DFT results

With r2SCAN+rVV10, we obtain for triclinic SnWSe5 (space group No. 1) an average volume per atom of 24.9 A^3/atom.
With r2SCAN, we obtain for orthorhombic ScSbF6 (space group No. 33) an average volume per atom of 15.7 A^3/atom.
With r2SCAN, we obtain for triclinic Mg4In2O6(O2) (space group No. 2) an average volume per atom of 11.0 A^3/atom.
Calculations on MnTi3N4 (space group Pm-3m) with PBEsol yield an average volume per atom of 9.1 A^3/atom.